## cubic tetracobalt nitride [Pm-3m, #221], (111)-plane biaxial strain: +3%
SevenNet-0 (machine-learned potential) results
lowest zone-center optical phonon frequency (negative if imaginary): 82.87 cm⁻¹

## CdHgZn2S4 [Cm]
DFT (r2SCAN) results
lowest zone-center optical phonon frequency (negative if imaginary): 26.35 cm⁻¹
relative permittivity ε<sub>r</sub> (electronic contribution, averaged over directions): 6.100
orientationally averaged refractive index in the long-wavelength limit: 2.470

## antiperovskite Ca<sub>3</sub>SnO, under biaxial strain of +2.25% in the (110) plane, other dimensions fixed
PET-OMat-S+D3(BJ) (machine-learned potential) results
lowest zone-center optical phonon frequency (negative if imaginary): 100.3 cm⁻¹

## tetragonal Pt3 Ta1 [P4/mmm, #123]
EAM (force field) results
remark: doubtful: it relaxed to a cell whose proportions differ from the given one's by over 8%
lowest zone-center optical phonon frequency (negative if imaginary): 57.54 cm⁻¹

## monoclinic Au1 Pd1 Zn1 [Cm, #8], under biaxial strain of -2.25% in the (001) plane, other dimensions fixed
DFT-PBEsol results
lowest zone-center optical phonon frequency (negative if imaginary): 83.67 cm⁻¹

## monoclinic Ge1 Si3 Ti1 W1 [C2, #5]
PET-OMat-S (machine-learned potential) results
lowest zone-center optical phonon frequency (negative if imaginary): 138.7 cm⁻¹

## orthorhombic ordered In<sub>0.75</sub>Al<sub>0.25</sub>P<sub>0.25</sub>Sb<sub>0.75</sub> [Amm2, #38], lattice fixed to that of In<sub>3</sub>AlAsSb<sub>3</sub>
DFT (r2SCAN) results
lowest zone-center optical phonon frequency (negative if imaginary): 39.10 cm⁻¹

## trigonal Ge1 Pb2 Te3 [P-3m1, #164], external pressure of 4 GPa
PET-OMAD-S (machine-learned potential) results
lowest zone-center optical phonon frequency (negative if imaginary): 62.75 cm⁻¹

## tetragonal beryllium telluride [P4<sub>2</sub>/mnm, #136], +2% [110] uniaxial strain
DFT-PBEsol results
lowest zone-center optical phonon frequency (negative if imaginary): 24.59 cm⁻¹
relative permittivity ε<sub>r</sub> (electronic contribution, averaged over directions): 7.137
orientationally averaged refractive index in the long-wavelength limit: 2.671
experimental value: unstrained BeTe (F-43m): refractive index 2.65 (at 589 nm); unstrained BeTe (zinc blende, F-43m): electronic permittivity 7 (298 K, infrared reflection)

## monoclinic Ag3 As11 [Cm, #8], (001)-plane biaxial strain: -2%
DFT-PBEsol results
lowest zone-center optical phonon frequency (negative if imaginary): 30.73 cm⁻¹

## SnSe2 [I-42d], -4.5% uniaxial strain along [110]
GAM results
lowest zone-center optical phonon frequency (negative if imaginary): 37.30 cm⁻¹

## rhombohedral N2 S6 V1 [R3, #146], (0001)-plane biaxial strain: +1.5%
rVV10 results
lowest zone-center optical phonon frequency (negative if imaginary): 109.5 cm⁻¹

## hexagonal Ca1 Cd1 O1 Se1 [P6<sub>3</sub>mc, #186]
DFT (r2SCAN) results
lowest zone-center optical phonon frequency (negative if imaginary): 45.06 cm⁻¹
relative permittivity ε<sub>r</sub> (electronic contribution, averaged over directions): 5.091
orientationally averaged refractive index in the long-wavelength limit: 2.256

## orthorhombic potassium aluminate [Pna2<sub>1</sub>, #33]
DFT (r2SCAN) results
lowest zone-center optical phonon frequency (negative if imaginary): 65.66 cm⁻¹

## tetragonal Hf3 N6 Ti2 Zr1 [P4/mmm, #123]
PET-OMat-S (machine-learned potential) results
lowest zone-center optical phonon frequency (negative if imaginary): 76.86 cm⁻¹

## Zn2RhCu [P4mm]
DFT-PBEsol results
lowest zone-center optical phonon frequency (negative if imaginary): 137.4 cm⁻¹

## orthorhombic Ir1 O4 Pd1 [Cmmm, #65], (001)-plane biaxial strain: +0.75%
DFT (r2SCAN) results
lowest zone-center optical phonon frequency (negative if imaginary): -68.02 cm⁻¹

## orthorhombic barium peroxide [Immm, #71]
vdW-DF2 results
lowest zone-center optical phonon frequency (negative if imaginary): 136.6 cm⁻¹

## alpha-yttrium dicarbide, ε = +2% along [110], all other strain components zero
CHGNet 0.3.0 (machine-learned potential) results
lowest zone-center optical phonon frequency (negative if imaginary): 62.66 cm⁻¹

## monoclinic Al1 La1 Te2 [Pm, #6], ε = -3.6% along [001], all other strain components zero
DFT-PBEsol results
lowest zone-center optical phonon frequency (negative if imaginary): 76.29 cm⁻¹

## Ga3AlBAs5 [R3m], on the lattice of Ga3AlBP5
DFT (r2SCAN) results
lowest zone-center optical phonon frequency (negative if imaginary): 42.44 cm⁻¹

## trigonal ordered Si<sub>0.5</sub>Ge<sub>0.5</sub> [P3m1, #156]
rVV10+SOC results
lowest zone-center optical phonon frequency (negative if imaginary): 57.29 cm⁻¹

## orthorhombic Hf1 Ir1 Ni1 Pt1 [Pmmm, #47]
hybrid DFT (HSE06) results
lowest zone-center optical phonon frequency (negative if imaginary): 121.3 cm⁻¹

## orthorhombic Bi1 Na1 O6 Zr2 [Imm2, #44]
MACE-MPA-0 (machine-learned potential) results
lowest zone-center optical phonon frequency (negative if imaginary): -46.81 cm⁻¹

## triclinic Ga1 O1 P1 S3 [P1, #1], ε = +2.4% along [001], all other strain components zero
DFT (r2SCAN) results
lowest zone-center optical phonon frequency (negative if imaginary): 90.44 cm⁻¹
relative permittivity ε<sub>r</sub> (electronic contribution, averaged over directions): 4.347
orientationally averaged refractive index in the long-wavelength limit: 2.085

## monoclinic H3 Nb2 Se6 Ta1 [Cm, #8]
r2SCAN+D3(BJ) results
lowest zone-center optical phonon frequency (negative if imaginary): 125.8 cm⁻¹

## orthorhombic Ni1 Si1 Y2 [Amm2, #38], lattice fixed to that of Y<sub>2</sub>IrSi
DFT-PBEsol results
lowest zone-center optical phonon frequency (negative if imaginary): 112.0 cm⁻¹

## orthorhombic Bi3 Ga3 In1 P1 [Amm2, #38]
PET-MAD-S 1.6 (machine-learned potential) results
remark: metallic, and in good metals electrons carry most of the heat; the lattice part leaves out scattering by electrons, so may be too high
lowest zone-center optical phonon frequency (negative if imaginary): 16.59 cm⁻¹
mean κ<sub>lat</sub> (T = 300 K): 1.529 W/mK
mean κ<sub>lat</sub> of the monoisotopic crystal at room temperature: 1.533 W/mK

## monoclinic ordered In<sub>0.25</sub>Ga<sub>0.5</sub>Al<sub>0.25</sub>Sb [Cm, #8]
DFT-PBEsol results
lowest zone-center optical phonon frequency (negative if imaginary): 35.64 cm⁻¹

## tetragonal ordered Sr<sub>0.75</sub>Ca<sub>0.25</sub>Br<sub>2</sub> [I4/mmm, #139], +3% [001] uniaxial strain
DFT (r2SCAN) results
lowest zone-center optical phonon frequency (negative if imaginary): -31.54 cm⁻¹

## rhombohedral As1 Bi2 S1 [R-3m, #166]
DFT-PBEsol results
lowest zone-center optical phonon frequency (negative if imaginary): 51.70 cm⁻¹

## tetragonal Al1 Cu1 Mg2 Se4 [I-42m, #121], (100)-plane biaxial strain: +3%
hybrid DFT (HSE06) results
lowest zone-center optical phonon frequency (negative if imaginary): 69.03 cm⁻¹